In experiments on HfO2 (monoclinic, P21/c), the band gap is 5.7 eV. At the PBEsol level, anatase HfO2 (#141) shows a calculated band gap of 4.31 eV.
At the PBE level, NdNi4B4 (#86) shows a formation energy of -0.39 eV per atom.